[r2SCAN+rVV10] OH-terminated α-cristobalite SiO2(101) with 4.9 OH nm⁻² as single silanols, reaction O-ZnCl* + H2O → O-Zn(OH)* + HCl (co-reactant's ligand exchange; following O-H* + ZnCl2 → O-ZnCl* + HCl; the grafted Zn is bonded to one O and one OH of the surface), calculated in a cell of 1.63 square nanometers: ZPE correction to the activation energy relative to the adsorbed state = -0.21 eV, ZPE correction to the TS energy (relative to separated reactants) = -0.11 eV, zero-point correction to the adsorption energy of the unreacted molecule = 0.10 eV, change in zero-point energy from isolated reactants to isolated products = -0.06 eV
[r2SCAN+rVV10] Cl-covered Ge(001)-2×1, reaction Sn (second layer) + Ge (top layer) → Sn (top layer) + Ge (second layer) (direct exchange between the top two layers; the two bonded atoms swap places directly, with no adatom or vacancy to help), cell cross-section 2.56 nm² parallel to the surface (remark: a structure isn't fully relaxed): ΔZPE‡ = -0.05 eV
[r2SCAN+rVV10] Ge(001)-(2×1):Cl surface, apart from the reacting sites, reaction SiHCl3(g) → SiCl3* + H* (dissociative adsorption) at the two atoms of one dimer (bare Ge and bare Ge), cell cross-section 2.56 nm² parallel to the surface: ZPE correction to the activation barrier, relative to the adsorbed state = -0.06 eV, ZPE correction to the transition state energy, referenced to the separated reactants = -0.04 eV, zero-point correction to E_ads before reaction = 0.02 eV, zero-point vibrational energy (ZPVE) correction to the reaction energy of the product relative to the separated reactants = 0.01 eV
[r2SCAN+rVV10] H-terminated 2×1 surface of 3C-SiC(001), reaction SiH3(g) + H* → SiH4(g) (abstraction by a radical) at a surface Si atom, cell cross-section 1.52 nm² parallel to the surface: ZPE correction to the activation barrier, relative to the adsorbed state = -0.11 eV, ZPE correction to the transition state energy, referenced to the separated reactants = -0.06 eV, zero-point correction to E_ads before reaction = 0.05 eV, zero-point vibrational energy (ZPVE) correction to the reaction energy between separated reactants and separated products = 0.04 eV